Q: What does r2SCAN on r2SCAN+rVV10 geometries give for a C atom (in C6H16N, which has no bond to the surface; bonded to 3 H and C; one of 3 alike) of reacted NEt3 (turned into C6H16N (with H from the slab, with no bond to the surface)) on amorphous SiO2 surface at a coverage of 4.1 OH per nm² (surface coverage 0.69 nm⁻²) (remark: one small patch, and a learned potential made the glass; the surface is metastable, as it has a lower form; other products may be lower)?
A: The Q_Bader of C (ground state) is 0.00 e, the q_Bader(C) with the core hole (hole charge included) is -1.12 e, the Bader electrons gained by the adsorbate upon core-hole creation (overestimates the charge transfer) is 0.06 and the initial-state C 1s CLS range over like atoms (max − min) is 0.32 eV.